{"compound": "zinc blende GaAs", "space_group": "F4̄3m, no. 216", "system": "pair made of a silicon atom occupying a gallium lattice site and a vacant arsenic site, lowest-energy configuration for each charge state", "method": "r2SCAN", "remark": "the pair may not be bound", "relaxation volume ΔV_rel of the +2 charge state, Fermi energy at the valence band edge [Å3]": 4.0, "relaxation volume in charge state +2 with the Fermi level at the conduction band minimum [Å3]": 39.4, "dE_f/dε_∥ ((001) biaxial strain, tension positive, charge state +2, E_F = E_VBM) [meV/%]": -21, "strain sensitivity of the defect formation energy under [110] uniaxial tensile stress, signed minimum over orientations (q = +2, Fermi level at VBM) [meV/%]": -13, "formation energy change per unit tensile strain under [110] uniaxial stress, highest value over orientations, q = +2, E_F at the valence band maximum [meV/%]": -7}
{"compound": "rutile SnO₂", "space_group": "P4₂/mnm, no. 136", "system": "pair made of an antimony atom occupying a tin lattice site and a zinc atom occupying a tin lattice site, lowest-energy configuration for each charge state", "method": "HSE06", "remark": "not checked against measurements", "relaxation volume ΔV_rel of the -1 charge state, Fermi energy at the valence band edge [Å3]": -1.2, "relaxation volume in charge state -1 with the Fermi level at the conduction band minimum [Å3]": -10.1, "dE_f/dε_∥ ((001) biaxial strain, tension positive, charge state -1, E_F = E_VBM) [meV/%]": 3, "strain derivative of the defect formation energy under uniaxial tension along [100], charge state -1, Fermi level at the VBM [meV/%]": 1}